compound & symmetry & experimental value & theory & remark & result \\
\hline
LaRhAl4Si2 & R-3m & - & the RPA on formation and cohesion (on r²SCAN's orbitals) & - & formation energy by the RPA -0.56 eV per atom \\
rock salt calcium monoselenide & Fm-3m & formation enthalpy = -383.1 kJ/mol (powder, 298.15 K, recalculated from old calorimetry, sample of doubtful quality, solution calorimetry), cohesive energy = 185 kcal/mol (six-coordinate structure) & the RPA on formation and cohesion (on r²SCAN's orbitals) & - & formation energy by the RPA -2.29 eV per atom; cohesive energy by the RPA 4.26 eV per atom \\
Ca3AsP & R3c & - & the RPA on formation and cohesion (on r²SCAN's orbitals) & from grey As & formation energy by the RPA -1.22 eV per atom \\
Ca3SeF4 & R-3m & - & the RPA on formation and cohesion (on r²SCAN's orbitals) & - & formation energy by the RPA -3.67 eV per atom; cohesive energy by the RPA 4.91 eV per atom \\
IrSbTe & P2_13 & - & the RPA on formation and cohesion (on r²SCAN's orbitals) & - & formation energy by the RPA -0.50 eV per atom; cohesive energy by the RPA 4.57 eV per atom \\
calcium diiodide & Pbcn & CaI2 (P-3m1): formation enthalpy = -1.843 eV/atom (single crystal, 298 K), cohesive energy = 221.3 kcal/mol & the RPA on formation and cohesion (on r²SCAN's orbitals) & - & formation energy by the RPA -1.83 eV per atom; cohesive energy by the RPA 3.14 eV per atom \\
dialuminum triselenide & R-3c & Al2Se3 (phase not stated): formation enthalpy = -135 kcal/mol (298 K), cohesive energy = 3.93 eV per atom (heats of formation) & the RPA on formation and cohesion (on r²SCAN's orbitals) & - & formation energy by the RPA -1.01 eV per atom; cohesive energy by the RPA 3.72 eV per atom \\
rock salt lead monoselenide & Fm-3m & formation enthalpy = -102.9 kJ/mol (298 K), cohesive energy = 523 kJ/mol, or 2.71 eV per atom (heats of formation) & the RPA on formation and cohesion (on r²SCAN's orbitals) & - & formation energy by the RPA -0.63 eV per atom; cohesive energy by the RPA 3.31 eV per atom \\
Li3GeS2 & R-3m & - & the RPA on formation and cohesion (on r²SCAN's orbitals) & - & formation energy by the RPA -1.20 eV per atom; cohesive energy by the RPA 3.47 eV per atom \\
phosphorus(V) bromide & P4/nmm & PBr5 (Pbcm): formation enthalpy = -276 kJ/mol, or -0.477 eV/atom (298 K, relative to white phosphorus) & the RPA on formation and cohesion (on r²SCAN's orbitals) & - & formation energy by the RPA -0.31 eV per atom; cohesive energy by the RPA 1.84 eV per atom \\
Sc2In & P6_3/mmc & - & the RPA on formation and cohesion (on r²SCAN's orbitals) & from fcc In & formation energy by the RPA -0.39 eV per atom \\
chalcopyrite copper aluminium ditelluride & - & - & the RPA on formation and cohesion (on r²SCAN's orbitals) & - & formation energy by the RPA -0.52 eV per atom; cohesive energy by the RPA 3.25 eV per atom \\